compound	symmetry	case	method	result
spinel zinc indate	-	+1.2% uniaxial strain along [001]	GGA-PBE	strain energy per atom 0.681 meV/atom; applied uniaxial stress (σ > 0 for tension) 1.479 GPa
hexagonal gallium phosphide	-	+3% biaxial strain in the (11-20) plane	PET-MAD-S 1.6 (machine-learned potential)	strain energy per atom 19.36 meV/atom; average in-plane stress (tensile positive) 4.926 GPa
α-tin monoxide	P4/nmm	+2.4% biaxial strain in the (001) plane	optB88-vdW	strain energy per atom 9.274 meV/atom; average in-plane stress (tensile positive) 3.105 GPa
Li₂TaNbO₆	R3̄	+2% uniaxial strain along [11-20], other dimensions held	GGA-PBEsol	strain energy per atom 3.159 meV/atom; applied uniaxial stress (σ > 0 for tension) 5.257 GPa
Cd2STe	R3m	+3% uniaxial strain along [1-100], other dimensions held	Stillinger-Weber (force field)	strain energy per atom 6.706 meV/atom; applied uniaxial stress (σ > 0 for tension) 2.461 GPa
CeZrNi₄	F4̄3m	-2% biaxial strain in the (001) plane	PET-OMat-S (machine-learned potential)	strain energy per atom 5.882 meV/atom; average in-plane stress (tensile positive) -3.343 GPa
Au₂InSnSb₂	R3m	+1.5% uniaxial strain along [0001]	PET-OMAD-S (machine-learned potential)	strain energy per atom 0.417 meV/atom; applied uniaxial stress (σ > 0 for tension) -0.051 GPa
TaNb₂WC₂	P3m1	-3% biaxial strain in the (0001) plane, other dimensions held	MACE-MPA-0 (machine-learned potential)	strain energy per atom 53.62 meV/atom; average in-plane stress (tensile positive) -23.27 GPa
Sn2SSe	P4/mmm	-1.6% uniaxial strain along [100]	WC	strain energy per atom 1.243 meV/atom; applied uniaxial stress (σ > 0 for tension) -0.803 GPa
In₃AlP₂As₂	Cm	+1.5% biaxial strain in the (100) plane	CHGNet 0.3.0 (machine-learned potential)	strain energy per atom 1.489 meV/atom; average in-plane stress (tensile positive) 0.675 GPa
La₂NP	R3̄m	-3% biaxial strain in the (0001) plane	vdW-DF2	strain energy per atom 23.57 meV/atom; average in-plane stress (tensile positive) -5.188 GPa
LaLuO3	P3m1	-0.8% biaxial strain in the (0001) plane	GGA-PBEsol	strain energy per atom 1.705 meV/atom; average in-plane stress (tensile positive) -2.290 GPa